CoAuAl (P3m1) / EAM (force field) (remark: doubtful: it relaxed to a cell whose proportions differ from the given one's by over 8%) / compression modulus 139 GPa
RuLaSrBaO₆ (No. 146) / HSE06@PBE / maximum atom-resolved spin moment 2.007 μ_B
Si₂CGe (No. 115), -1% (001) biaxial strain / PET-OMAD-S (machine-learned potential) / lowest zone-center optical phonon frequency (negative if imaginary) 164.3 cm-1
Ga₂InAlS₆ (No. 146), under uniaxial strain of +1.5% in the [112̄0] direction / r2SCAN meta-GGA / theoretical Eg^dir 1.800 eV